PBEsol (partly with r2SCAN force constants) + T-matrix predicts that a Si_i center in zinc-blende AlP (in the q = +2 charge state) (remark: not checked against measurements; the defect's scattering is probably a little low; a weak resonance can come from the cell's size) has a resonance frequency for phonon scattering of 1.9 THz.
PBEsol (partly with r2SCAN force constants) + T-matrix gives Co on Al's site in alpha-Al2O3 (R-3c) (charge -1, 3 unpaired electrons) (remark: not checked against measurements; the defect's scattering is probably a little low; a weak resonance can come from the cell's size; leaves out scattering by the defect's spin or reorientation) a resonance frequency for phonon scattering of 5.2 THz.
HSE06 (partly with r2SCAN force constants) + T-matrix gives Bi on Si's site in 4H-SiC (P63mc) (4H polytype, hexagonal (h) Si site, charge +1) (remark: not checked against measurements; the defect's scattering is probably a little low; a weak resonance can come from the cell's size; from a small supercell, whose images affect the defect strongly) a resonance frequency for phonon scattering of 3.5 THz.
r2SCAN + T-matrix gives a Ni_Al center in wurtzite AlN (P63mc) (uncharged, 3 unpaired e⁻) (remark: not checked against measurements; leaves out scattering by the defect's spin or reorientation) a resonance frequency for phonon scattering of 5.5 THz.
PBEsol (partly with r2SCAN force constants) + T-matrix gives a P_N center in beta-Si3N4 (N Wyckoff site 6h, neutral charge state, P displaced from the site on relaxation) (remark: not checked against measurements; this method makes the pure crystal's conductivity far too high) a resonance frequency for phonon scattering of 4.6 THz.
r2SCAN + T-matrix predicts that a W_Si center in zinc-blende Ge0.5Si0.5 (neutral defect with 2 unpaired electrons, host modeled as ordered) (remark: not checked against measurements; leaves out scattering by the defect's spin or reorientation; the real, disordered material conducts heat much less well) has a resonance frequency for phonon scattering of 2.0 THz.
r2SCAN + T-matrix gives a Sb_B center in c-BN (uncharged) (remark: not checked against measurements) a resonance frequency for phonon scattering of 5.3 THz.
r2SCAN + T-matrix gives Pt on C's site in C (Fd-3m) (charge -1, 3 unpaired electrons) (remark: not checked against measurements; leaves out scattering by the defect's spin or reorientation) a resonance frequency for phonon scattering of 4.6 THz.
HSE06 (partly with r2SCAN force constants) + T-matrix predicts that a Br_Si center in c-Si (in the q = +1 charge state) (remark: not checked against measurements; rough, as its electronic state depends on the k-points) has a resonance frequency for phonon scattering of 2.0 THz.
HSE06 (partly with r2SCAN force constants) + T-matrix predicts that a N_i center in zinc-blende BAs (in the q = -1 charge state) (remark: not checked against measurements; from a small supercell, whose images affect the defect strongly; rough, as an atom is too loosely held to be harmonic; rough, as it relaxed to another structure than r2SCAN's; that move may be an artifact of one k-point; rough, as its distortion may be an artifact of one k-point) has a resonance frequency for phonon scattering of 2.6 THz.
HSE06 (partly with r2SCAN force constants) + T-matrix gives a Zn_i center in hexagonal GaN (in the q = +2 charge state) (remark: not checked against measurements; the defect's scattering is probably a little low; a weak resonance can come from the cell's size) a resonance frequency for phonon scattering of 3.2 THz.
r2SCAN + T-matrix predicts that interstitial Zn in diamond-cubic Ge (Fd-3m) (neutral) (remark: not checked against measurements; sensitive to a small gap between the defect's levels) has a resonance frequency for phonon scattering of 3.8 THz.
PBEsol (partly with r2SCAN force constants) + T-matrix predicts that Zr on In's site in ZnInGaO4 (R3m) (ordered model, charge +1) (remark: not checked against measurements; the defect's scattering is probably a little low; a weak resonance can come from the cell's size; the change in the bonds probably reaches beyond the atoms calculated; the real, disordered material conducts heat much less well) has a resonance frequency for phonon scattering of 2.5 THz.
HSE06 (partly with r2SCAN force constants) + T-matrix predicts that vanadium replacing In in ZB InP (uncharged, 2 unpaired e⁻) (remark: not checked against measurements; leaves out scattering by the defect's spin or reorientation) has a resonance frequency for phonon scattering of 3.0 THz.
PBEsol (partly with r2SCAN force constants) + T-matrix predicts that a P_Ga center in zinc-blende GaAs (in the q = +2 charge state) (remark: not checked against measurements; the defect's scattering is probably a little low; a weak resonance can come from the cell's size) has a resonance frequency for phonon scattering of 3.2 THz.
PBEsol (partly with r2SCAN force constants) + T-matrix gives a B_Al center in AlSb (F-43m) (uncharged) (remark: not checked against measurements) a resonance frequency for phonon scattering of 2.9 THz.
r2SCAN + T-matrix predicts that a Co_Mg center in rock-salt MgO (uncharged, 3 unpaired e⁻) (remark: not checked against measurements; leaves out scattering by the defect's spin or reorientation) has a resonance frequency for phonon scattering of 5.8 THz.
r2SCAN + T-matrix gives interstitial F in zinc-blende InAs (F-43m) (charge -1) (remark: not checked against measurements; the defect's scattering is probably a little low; a weak resonance can come from the cell's size; the host's gap nearly or wholly closes in this functional) a resonance frequency for phonon scattering of 2.5 THz.